CaMg5Pt2 (space group Immm, orthorhombic) / r2SCAN meta-GGA / average Bader volume of Ca: 16.0 Å^3 / average Bader volume of Mg: 9.9 Å^3 / average Bader volume of Pt: 53.6 Å^3
K2FeF5 (space group C2/m, monoclinic) / r2SCAN+U / average Bader volume of K: 18.5 Å^3 / average Bader volume of Fe: 7.2 Å^3 / average Bader volume of F: 14.9 Å^3
HfRuPt2 (space group P4/mmm, tetragonal) / r2SCAN meta-GGA / average Bader volume of Hf: 11.4 Å^3 / average Bader volume of Ru: 15.5 Å^3 / average Bader volume of Pt: 17.8 Å^3
AgNbS3 (space group P-1, triclinic) / r2SCAN+rVV10 / average Bader volume of Ag: 18.7 Å^3 / average Bader volume of Nb: 11.8 Å^3 / average Bader volume of S: 21.6 Å^3
CsCeAgS3 (space group Cmcm, orthorhombic) / r2SCAN+rVV10 / average Bader volume of Cs: 36.4 Å^3 / average Bader volume of Ag: 19.6 Å^3 / average Bader volume of Ce: 18.4 Å^3 / average Bader volume of S: 30.1 Å^3
ordered LaPt2Ge0.5Si1.5 (space group P-4m2, tetragonal) / r2SCAN meta-GGA / average Bader volume of La: 20.1 Å^3 / average Bader volume of Pt: 23.0 Å^3 / average Bader volume of Ge: 14.6 Å^3 / average Bader volume of Si: 13.0 Å^3
RbYZnS3 (space group Cmcm, orthorhombic) / r2SCAN+rVV10 / average Bader volume of Rb: 27.4 Å^3 / average Bader volume of Y: 14.1 Å^3 / average Bader volume of Zn: 12.9 Å^3 / average Bader volume of S: 32.3 Å^3
La2BiNiO6 (space group P21/c, monoclinic) / r2SCAN+U / average Bader volume of La: 18.2 Å^3 / average Bader volume of Bi: 14.7 Å^3 / average Bader volume of Ni: 8.9 Å^3 / average Bader volume of O: 13.3 Å^3
C4H4N6S4Zn (space group P212121, orthorhombic) / r2SCAN+rVV10 / average Bader volume of Zn: 12.4 Å^3 / average Bader volume of C: 7.5 Å^3 / average Bader volume of N: 14.4 Å^3 / average Bader volume of H: 3.0 Å^3 / average Bader volume of S: 26.3 Å^3
Li5S2Cl (space group P21/c, monoclinic) / r2SCAN meta-GGA / average Bader volume of Li: 3.6 Å^3 / average Bader volume of S: 39.2 Å^3 / average Bader volume of Cl: 34.4 Å^3
Sr3Ag4Ga4 (space group Immm, orthorhombic) / r2SCAN meta-GGA / average Bader volume of Sr: 20.4 Å^3 / average Bader volume of Ag: 26.8 Å^3 / average Bader volume of Ga: 24.7 Å^3
KPt4B4 (space group I4/m, tetragonal) / r2SCAN meta-GGA / average Bader volume of K: 17.0 Å^3 / average Bader volume of Pt: 19.4 Å^3 / average Bader volume of B: 7.4 Å^3
Sc3MgHf2 (space group P4/mmm) / r2SCAN meta-GGA / average Bader volume of Sc: 15.2 Å^3 / average Bader volume of Mg: 26.5 Å^3 / average Bader volume of Hf: 34.1 Å^3
LaY2Ga (space group P4/mmm, tetragonal) / r2SCAN meta-GGA / average Bader volume of La: 37.7 Å^3 / average Bader volume of Y: 22.7 Å^3 / average Bader volume of Ga: 32.7 Å^3
Ba6Pd3O (space group Cmc21, orthorhombic) / r2SCAN meta-GGA / average Bader volume of Ba: 34.8 Å^3 / average Bader volume of Pd: 47.5 Å^3 / average Bader volume of O: 20.1 Å^3
Y2CuIn (space group P4/mmm, tetragonal) / r2SCAN meta-GGA / average Bader volume of Y: 17.5 Å^3 / average Bader volume of Cu: 25.9 Å^3 / average Bader volume of In: 33.9 Å^3
ordered Ba0.125Sr0.375Ca0.5 (space group Immm, orthorhombic) / r2SCAN meta-GGA / average Bader volume of Ba: 54.4 Å^3 / average Bader volume of Sr: 42.7 Å^3 / average Bader volume of Ca: 55.9 Å^3
Hf2TiFe (space group Imm2, orthorhombic) / r2SCAN meta-GGA / average Bader volume of Hf: 18.4 Å^3 / average Bader volume of Ti: 13.5 Å^3 / average Bader volume of Fe: 20.5 Å^3
Sc2Ni2Ga3 (space group C2/m, monoclinic) / r2SCAN meta-GGA / average Bader volume of Sc: 11.5 Å^3 / average Bader volume of Ni: 16.9 Å^3 / average Bader volume of Ga: 17.3 Å^3
VIrPtZn (space group P4mm) / r2SCAN meta-GGA / average Bader volume of V: 8.9 Å^3 / average Bader volume of Ir: 18.0 Å^3 / average Bader volume of Pt: 18.6 Å^3 / average Bader volume of Zn: 10.5 Å^3
SrPt5Ge2 (space group Immm) / r2SCAN meta-GGA / average Bader volume of Sr: 17.1 Å^3 / average Bader volume of Pt: 19.8 Å^3 / average Bader volume of Ge: 12.9 Å^3
C9H7NO (space group P21/c, monoclinic) / r2SCAN+rVV10 / average Bader volume of C: 10.5 Å^3 / average Bader volume of H: 5.7 Å^3 / average Bader volume of O: 16.4 Å^3 / average Bader volume of N: 21.3 Å^3
CH4EuNaO7P2 (space group P21/c) / r2SCAN+rVV10 / average Bader volume of Na: 8.5 Å^3 / average Bader volume of Eu: 14.7 Å^3 / average Bader volume of H: 3.4 Å^3 / average Bader volume of C: 12.2 Å^3 / average Bader volume of P: 3.3 Å^3 / average Bader volume of O: 15.6 Å^3
KBi2 (space group Fd-3m) / r2SCAN+rVV10 / average Bader volume of K: 23.4 Å^3 / average Bader volume of Bi: 41.2 Å^3
C27H33N3O5 (space group P1, triclinic) / r2SCAN+rVV10 / average Bader volume of C: 8.3 Å^3 / average Bader volume of H: 6.1 Å^3 / average Bader volume of O: 17.3 Å^3 / average Bader volume of N: 13.1 Å^3
Mg3Pt2Ga (space group Ibam, orthorhombic) / r2SCAN meta-GGA / average Bader volume of Mg: 6.5 Å^3 / average Bader volume of Pt: 36.8 Å^3 / average Bader volume of Ga: 14.4 Å^3
La2NiPdCu (space group P21/m) / r2SCAN meta-GGA / average Bader volume of La: 23.4 Å^3 / average Bader volume of Ni: 18.2 Å^3 / average Bader volume of Pd: 27.1 Å^3 / average Bader volume of Cu: 17.2 Å^3
Nb3Br8 (space group P-3m1) / r2SCAN+rVV10 / average Bader volume of Nb: 14.3 Å^3 / average Bader volume of Br: 30.1 Å^3
Zr2SbSe6 (space group C2/m, monoclinic) / r2SCAN+rVV10 / average Bader volume of Zr: 13.4 Å^3 / average Bader volume of Sb: 19.3 Å^3 / average Bader volume of Se: 32.3 Å^3
Ca2CoVO6 (space group P21/m, monoclinic) / r2SCAN+U / average Bader volume of Ca: 11.1 Å^3 / average Bader volume of Co: 7.5 Å^3 / average Bader volume of V: 6.1 Å^3 / average Bader volume of O: 12.0 Å^3
ordered W0.5Mo0.5O3 (space group Amm2, orthorhombic) / r2SCAN meta-GGA / average Bader volume of W: 9.1 Å^3 / average Bader volume of Mo: 8.9 Å^3 / average Bader volume of O: 15.1 Å^3
C11H21N2O5P (space group P21) / r2SCAN+rVV10 / average Bader volume of C: 8.2 Å^3 / average Bader volume of H: 6.2 Å^3 / average Bader volume of P: 3.5 Å^3 / average Bader volume of O: 15.8 Å^3 / average Bader volume of N: 13.5 Å^3